| Compound | System | Method | Remark | ⁷⁵As isotropic hyperfine coupling constant a_iso [MHz] | ⁷⁵As anisotropic HFCC (A∥ − A_iso)/2 [MHz] |
|---|---|---|---|---|---|
| gallium monoarsenide | complex formed by Ga on the As site and a N dopant on an As site, charge -1, spin 1/2, about C1 symmetry, nucleus: As with 4 Ga at 2.46 to 2.51 Å, 3.88 Å from the atom with the most spin | DD-PBE0 on HSE06 geometries | the isotropic part lacks core polarization | 39.6 | 20.5 |